Calculated properties

Calculations on non-polar orthorhombic (Pbcn) ZrO2 with S on 3.12% of the anion sites (fully relaxed Zr₃₂O₆₂S₂ supercell) with r2SCAN+rVV10 (remark: not checked against measurements) yield a relative energy with respect to the ferroelectric Pca2_1 phase of 77.7 meV per formula unit.
Calculations on a Si vacancy near the SiO₂/Si₀.₅Ge₀.₅(001) interface (Si₀.₅Ge₀.₅ strained to Si) (at a depth of 4.9 Å in the Si₀.₅Ge₀.₅ from interface 1, with 2 Ge + 2 Si as nearest neighbors) with HSE (remark: one site in one model; a nearby site is lower; a lower state of another sort isn't counted; a broken-symmetry spin state; this method missed its lab check) yield an ET,vert(0→-1) − EV(Si₀.₅Ge₀.₅) of 0.42 eV, an E(q = -1, geometry of q = 0) − E(q = -1, relaxed geometry) of 0.35 eV, an ET,vert(-1→0) − EV(Si₀.₅Ge₀.₅) of -0.12 eV, an E(q = 0, geometry of q = -1) − E(q = 0, relaxed geometry) of 0.19 eV and a ΔQ between the relaxed geometries of charge states 0 and -1 of 4.3 amu^½ Å.
Calculations on a Re-on-Al substitution in magnesium aluminate spinel [No. 227] with DD-RSH-CAM (remark: spin-orbit coupling matters here, and is left out; less sure for a partly filled d or f shell; the host's gap may be too wide) yield a trap level Et − Ev (2+/3+) of 1.74 eV, a trap depth Ec − Et (2+/3+) of 7.50 eV, a trap level Et − Ev (+/2+) of 2.69 eV, a trap depth Ec − Et (+/2+) of 6.55 eV, a trap level Et − Ev (0/+) of 6.07 eV and a trap depth Ec − Et (0/+) of 3.16 eV.
Calculations on the reaction Cl(g) → Cl(surface) on 4H-SiC(11-20) with 1.9 Cl per nm² adsorbed onto the initially bare surface (in-plane supercell area: 1.07 nm2) with r2SCAN+rVV10 (remark: this method missed its lab check on metals) yield a coverage-averaged reaction energy, 0 → this coverage of -3.78 eV.
With LAK on r2SCAN geometries, we obtain for an O atom (bonded to 1 Ga and 2 Zn; 3.13 Å from the defect) at interstitial H (charge -1; as a hydroxyl; nearest metals Ga at 2.3 Å, Zn at 2.4 Å, Zn at 2.6 Å, Zn at 2.7 Å and Zn at 2.9 Å) in amorphous Ga-Zn oxide (Ga:Zn = 1:1) (remark: such values missed their lab check; a learned potential made the glass; metals trap two of the electrons) a C_Q(¹⁷O) of 5.01 MHz.
Calculations on an O atom (bonded to 3 In and 1 Zn at 1.93 to 2.30 Å) in amorphous InZnO_x (In/Zn = 5/1) (defect-free, melt-quenched sample 4) with r²SCAN (remark: such values missed their lab check; a learned potential made the glass) yield a C_Q(¹⁷O) of 3.84 MHz and an EFG asymmetry parameter η of 0.69.
Calculations on a Zn atom (bonded to 3 O; to 4 O without the defect; 3.72 Å from the defect) at an O vacancy holding one H (charge -1; as H on metal; the missing O was bonded to 2 Ga and 2 Zn; nearest metals Ga at 1.8 Å, Zn at 2.1 Å, Zn at 2.1 Å, Ga at 2.4 Å and Ga at 3.3 Å) in amorphous GaZnO_x (Ga/Zn = 2/1) with LAK on r2SCAN geometries (remark: such values missed their lab check; a learned potential made the glass; metals trap two of the electrons; includes a lasting rearrangement of the glass) yield a ⁶⁷Zn quadrupolar coupling constant C_Q of 57.1 MHz.
With binary-encounter-Bethe (BEB) theory on G0W0 levels//ωB97X-D3(BJ), we obtain for gaseous GeEtCl3 (name: trichloro(ethyl)germane) (remark: this method missed its lab check) a maximum total EI cross section of 18.9 Å².